{"formula": "CsCdAuS2", "sg": "No. 67", "xc": "r²SCAN+rVV10", "electron mass (along b) [m_e]": 0.32, "electron mass (along a) [m_e]": 0.47, "electron mass (along c) [m_e]": 0.50}